[rev-vdW-DF2] Pt in place of one Si atom 2.5 Å below the Si-terminated tetragonal MoSi2(112) surface (remark: this method missed its lab check on pure metals): energy to replace one silicon atom with platinum using the elemental solids as reservoirs = 1.58 eV, energy change on moving the impurity to this site from an equivalent site 4.4 Å below the surface = -0.54 eV
[HSE06 on r²SCAN+rVV10 geometries] freestanding (100)-oriented HfO2 thin film 2 cation layers thick, cut from the ferroelectric orthorhombic Pca2_1 phase, polar axis c, with 2 H2O taken up on each face per 25 Å² cell (remark: the same calculation in r2SCAN+rVV10 missed its lab check; rough, as the bare film leaves this phase): binding energy per adsorbed H2O relative to the pristine film (negative for favorable binding) = -1.007 eV
[harmonic transition-state theory on rev-vdW-DF2] SiI* → I* + Si* on Si-terminated IrSi(011) (b < a < c setting) (remark: this method missed its lab check on barriers): log10 of the reverse rate constant in s⁻¹ at 300 °C, per site at unit coverages = 10.7
[ωB97M-V//r²SCAN+rVV10] β-ZrF4(-111), reaction Zr(TMEDA)* + 4 F* → Zr vacancy + ZrF4(TMEDA)(g) (TMEDA = tetramethylethylenediamine) at a top Zr atom (originally bonded to 6 F), 1.80 nm² cell (remark: not checked against measurements): ΔE_des of the etch product = 2.49 eV
[r²SCAN+rVV10] wz-ZnO:Na,Sc with 4.17% Na and 4.17% Sc as percentages of all cation sites, stress-free, one quasi-random Zn44Na2Sc2O48 cell (remark: not checked against measurements): static dielectric constant perpendicular to c at fixed strain = 8.52, static dielectric constant along c at fixed strain = 9.68
[r²SCAN] a-In–Ga–Zn–O with cation ratio In:Ga:Zn = 2:1:1, O atom (bonded to 2 Ga and 2 Zn; 2.93 Å from the defect) at interstitial H (charge +1; as a hydroxyl; nearest metals Zn at 2.3 Å, Zn at 2.3 Å, In at 2.6 Å, Ga at 2.8 Å and In at 3.0 Å) (remark: not checked against measurements; a learned potential made the glass; without the cell's charged background, about 0.2 eV higher per unit of positive charge; with the core hole its sign may differ): initial-state ΔBE(O 1s) vs. the O mean in the defect-free film = 0.50 eV, O 1s BE shift (initial state only, same atom, defective minus pristine) = 0.09 eV
[HSE06//r²SCAN+rVV10] HBr adsorbed on clean Si(100)-p(2×2) with tilted dimers, 0.8 molecules nm⁻², 1.18 nm² cell (remark: r2SCAN+rVV10 missed its lab check on level shifts): surface-modification-induced change in vacuum level relative to the electrostatic potential at the slab center = 0.08 eV
[HSE] N_O in amorphous In-Ga-Zn-O (In:Ga:Zn = 3:1:2), at an O site originally bonded to In at 2.10 Å, In at 2.18 Å, In at 2.21 Å, In at 2.27 Å, Fermi level at the conduction band minimum, against ½N2 and ½O2 (remark: a learned potential made the glass; not checked against measurements, and a related check on crystals missed; one site in one model): E_f (q = -1) = 4.05 eV
[r²SCAN+rVV10 with HSE06 band edges] monoclinic As2Se3, substitutional yttrium on the arsenic site, on the 4e site with 3 Se neighbours at a mean 2.42 Å: ZPL (e⁻ capture at q = +2) = 1.47 eV, relaxation energy E_rel (electron capture, initial charge +2) = 0.79 eV, mean phonon energy ħω for electron capture at q = +2 = 9 meV, lower bound on the Huang–Rhys factor S for electron capture in charge state +2 = 89.3, classical CC-diagram barrier to nonradiative electron trapping by a defect of charge +2 = 0.15 eV, 300 K emission peak width (FWHM) for capture of a CBM electron by the +2 charge state = 0.48 eV
[HSE] bixbyite In2O3 in Ia-3, vacancy of O, charge +1, spin 1/2, about C1 symmetry, nucleus: In with 5 O at 2.07 to 2.20 Å, 3.56 Å from the atom with the most spin (remark: probably depends on the cell's size): quadrupolar coupling constant C_Q of ¹¹⁵In = -105 MHz, EFG asymmetry (V_xx − V_yy)/V_zz = 0.83, Voronoi spin population of the atom = 0.060 electrons, s contribution to the site's PAW-sphere spin magnetisation = 0.018 electrons, p contribution to the site's PAW-sphere spin magnetisation = 0.004 electrons, d-projected spin magnetization within the atom's PAW sphere = 0.001 electrons
[rev-vdW-DF2] reaction Co(tmeda)Cl2* + SiCl3* → Co(tmeda)Cl* + SiCl4* on Co/Si-terminated CoSi(100), tmeda: tetramethylethylenediamine (remark: this method puts whole depositions too far uphill): reaction energy for separately adsorbed reactants and products = 1.46 eV
[r²SCAN+rVV10] methylated amorphous SiO2 (a model of SiOCH), with 2.8 Si-CH3 and 1.4 OH per nm², reaction O-H* + SiH3(NSi2H6) → O-SiH3* + disilazane, 1.45 nm² cell (remark: not checked against measurements; one patch of a glass that a learned potential made; the slab may have a lower form): reaction energy before product desorption, relative to the separated reactants = -0.95 eV, reaction energy including product desorption, relative to the separated reactants = -0.57 eV, energy required to desorb the gaseous product = 0.38 eV
[r²SCAN-D4//ωB97X-D3(BJ)] the gas-phase dissociative electron attachment e⁻ + CrO2Br → CrO2 + Br⁻ (remark: not checked against measurements): thermochemical onset at 0 K = 0.17 eV
[scalar-relativistic r²SCAN] an isolated pair of neutral He and Os atoms, lowest electronic state found: highest occupied orbital eigenvalue ε_H at 0.1 Å = -6.01 eV, highest occupied orbital eigenvalue ε_H at 0.125 Å = -5.90 eV, highest occupied orbital eigenvalue ε_H at 0.15 Å = -5.76 eV, highest occupied orbital eigenvalue ε_H at 0.2 Å = -5.54 eV, highest occupied orbital eigenvalue ε_H at 0.25 Å = -5.38 eV, highest occupied orbital eigenvalue ε_H at 0.3 Å = -5.17 eV
[r²SCAN+rVV10] Hf0.5Zr0.5O2 in the polar orthorhombic (Pca2₁) phase with anion-site N (3.12%) and compensating vacancies on 1.56% of the O sites, stress-free, one quasi-random Hf16Zr16O61N2 cell: N effective coordination number = 3.8, mean bond length at N sites = 2.130 Å
[HISS] wurtzite GaN in P63mc, Mn on Ga's site next to a vacancy of Ga, net spin 3 μB at charge -2 and 4 μB at charge -3 (remark: a lower electronic state was found; such values missed their lab check): reorganization energy in charge state -2, from the optimized geometry of charge state -3 = 0.67 eV, Huang–Rhys factor for lattice relaxation after the charge-state change -3 → -2, evaluated in charge state -2 = 13, effective phonon energy at charge -2, -2/-3 configuration coordinate = 48 meV, reorganization energy in charge state -3, from the optimized geometry of charge state -2 = 0.68 eV, Huang–Rhys factor for lattice relaxation after the charge-state change -2 → -3, evaluated in charge state -3 = 13, effective phonon energy at charge -3, -2/-3 configuration coordinate = 46 meV
[transition-state theory on optB88-vdW//r²SCAN+rVV10] w-CoO(0001) with a bridging OH density of 5.7 × 10¹⁴ cm⁻² (Co native oxide model), reaction C5H7O2* + H2O → Hacac + OH* at a full inhibitor layer of acetylacetone (enol) (bound by Hacac + OH* → C5H7O2* + H2O; 2.8 per nm²), 1.40 nm² cell, gas at 10 Pa (remark: r2SCAN+rVV10 missed its lab check on layers' densities and losses; a higher saddle may lie on the way; a lower path may exist; includes a rearrangement of the surface; the saddle may be that of another motion; this method nearly closes the oxide's gap): activation energy for reaction out of the adsorbed state from the Arrhenius equation at 250 °C = 1.62 eV, log10(k/s⁻¹) from the adsorbed state at 250 °C = -1.8
[HSE] amorphous gallium zinc oxide (Ga:Zn = 1:5 in atomic ratio) with interstitial hydrogen, mean over sites (remark: a learned potential made the glass; not checked against measurements; leaves out levels buried in the valence band, so may be too shallow; some of its traps are shallow in r2SCAN, and may ionise in a larger cell): filled Kohn-Sham defect level relative to the conduction band minimum (charge -1, as a hydroxyl beside two trapped electrons) = -1.04 eV
[B3LYP-D4/C-PCM with no outer waters] hydrated C8H4O4²⁻ ion in solution, singlet; ligand, in any protonation state: phthalate: largest harmonic vibrational wave number ν̃ = 3199 1/cm
[r²SCAN-D4//ωB97X-D3(BJ)] gas-phase dissociative ionization e⁻ + SiF2(NEtMe) → SiF2⁺ + NEtMe + 2 e⁻ (remark: not checked against measurements): thermochemical onset at 0 K = 12.59 eV
[CCSD(T)//ωB97X-D3(BJ)] gaseous Re(NMe2), name: (dimethylamido)rhenium (remark: not checked against measurements; a ground state's spin is unsure): adiabatic ionization energy (AIE) = 6.81 eV
[ωB97M-V/C-PCM//B3LYP-D4] aqueous cleavage of the Sn-O bond of Sn(OH)3-OGa(OH)2(H2O) (a cluster model of an oxide of In, Ga, Zn or Sn, such as IGZO or ITO) by H3PO4, 3 further explicit waters, etchant at 1 mol/L, a path on which the metal first binds the new group (remark: this method missed its lab check; includes the metal's uptake of water; the metal may hold too few waters; forms with a further bridge, which can be much lower, were left out): Gibbs free energy of the third intermediate (bond intact, new non-water ligand on the metal) relative to the separated reactants at 25 °C = -91.5 kJ/mol, free energy of the product complex with respect to the isolated reactants at 25 °C = -14.9 kJ/mol
[r²SCAN] 3C-GaP, pair made of substitutional zinc on the gallium site and hydrogen in an interstitial position, charge 0, C3v symmetry, local vibrational mode: the 2nd highest of 4, a bend or wag of H across its bond to P, 2-fold degenerate (remark: less sure, as it changed much in a smaller cell): harmonic vibrational wavenumber = 453 1/cm
[HSE06 on r²SCAN geometries] ZnO (hexagonal, P63mc) with 2.78% In occupancy on the Zn site (1.2×10²¹ cm⁻³), periodic array of neutral dopants, at the undoped r2SCAN lattice, no spin-orbit coupling (remark: not checked against measurements): M_rms·V_cell for dopant scattering of electrons (q = 0.60 Å⁻¹, states 1.05 eV from E_c) = 130 eV Å³
[r²SCAN+rVV10] unpassivated monoclinic ZrO2(-111) surface, reaction HfCl3* → HfCl2* + Cl* (further dissociation; following HfCl4 → HfCl3* + Cl*; the grafted Hf is bonded to two O of the surface), 1.33 nm² cell (remark: not checked against measurements): activation energy = 0.74 eV, reverse activation energy = 0.16 eV
[ωB97M-V//ωB97X-D3(BJ)] gaseous InMe(NH3), name: ammine(methyl)indium (remark: not checked against measurements; the ion is at best metastable; a dipole-bound anion wouldn't show in this basis): adiabatic electron affinity (anion is a weakly bound complex of fragments) = -0.09 eV
[r²SCAN+rVV10] TiO2 (rutile), (111) film strained 25% of the way to the lattice of RhO2, space group C2/m, the ideal rutile cell's axes a ≤ b (remark: this method missed its lab check; its symmetry isn't settled; r2SCAN+rVV10 missed a lab check of how strain shifts anatase's soft mode; undoped rutile TiO2 comes out much too soft): a-axis soft-mode frequency = 103 1/cm, soft-mode frequency along the b axis = 103 1/cm, soft-mode frequency along the c axis = 80 1/cm, soft-mode fraction of the ionic dielectric tensor component ε_ion,aa = 0.60, proportion of the ionic dielectric response along b arising from the soft phonon = 0.60, ratio of the soft-mode dielectric strength to the ionic permittivity along c = 0.28
[HSE] 4H-SiC, substitutional nickel on the carbon site, on the 2a site with 4 Si neighbours at a mean 1.89 Å (remark: this method missed its lab check): highest stable charge state = 2 e
[ωB97M-V//r²SCAN+rVV10] amorphous Ta2O5 with 4.7 OH per nm², HfCl4 adsorbed on a full inhibitor layer of acetic acid (bound by AcOH + OH* → C2H3O2* + H2O; 3.9 per nm²), 1.27 nm² cell (remark: not checked against measurements; one patch of a glass that a learned potential made; the slab has a lower form): non-dissociative adsorption energy (negative if bound) = -1.89 eV
[scalar-relativistic LDA] an isolated pair of neutral Zr and Cd atoms, lowest electronic state found, relative to the separate atoms (remark: not checked against measurements): pair interaction energy at an interatomic distance of 0.3 Å = 11245.9 eV, pair interaction energy at an interatomic distance of 0.35 Å = 7719.6 eV, pair interaction energy at an interatomic distance of 0.4 Å = 5354.1 eV, pair interaction energy at an interatomic distance of 0.45 Å = 3786.4 eV, pair interaction energy at an interatomic distance of 0.5 Å = 2770.5 eV, pair interaction energy at an interatomic distance of 0.6 Å = 1590.3 eV
[LAK + Landauer transport] CsCl-type NiAl(110) / one sheet of graphene / CsCl-type NiAl(110) junction, listed from the bottom up, matched at 8:18:8 surface cells, strained by up to 1.4%, close-packed rows parallel, taking the sheet's zigzag rows (remark: the same calculation in r2SCAN missed its lab check on sharp joins of pure metals; an idealized interface; a lower structure may exist): ASR (area-specific resistance) = 35.2 fΩ m², average electron reflection coefficient = 97.3 %, Landauer conductance per unit area = 0.02763 ×10¹⁵ S/m²
[LC-ωPBE-D3(BJ)/SMD//B3LYP-D4] hydrolysis of the Si-Si bond in Si(SiH3)2(OH)-SiH3 (a cluster model of silicon) in aqueous solution, 2 further explicit waters, in pure water, direct path with no adduct (remark: this method missed its lab check): relative Gibbs energy of the pre-reactive complex (25 °C, separated reactants as zero) = 15.4 kJ/mol, free-energy barrier from the separated reactants for Si–O bond formation and Si–Si bond cleavage with 4 hydrogen transfers at 25 °C = 135.1 kJ/mol, free energy of the product complex with respect to the isolated reactants at 25 °C = -59.2 kJ/mol